crystal  system  theory  remark  mean ICOHP of the intact Ga–As back bonds before modification, for surface Ga bonded to 1 Cl of the added atoms [eV]  ICOHP_avg,after of retained Ga–As back bonds for surface Ga coordinated by 1 added Cl [eV]
initially unpassivated In0.5Ga0.5As(110) with chlorine adsorbed to an areal density of 4.1 atoms/nm²  A = 1.46 nm² per surface cell  r2SCAN+rVV10  a rebuilt layer, which a real surface needn't reach; from a provisional projection; the alloy is an ordered stand-in  -5.44  -5.03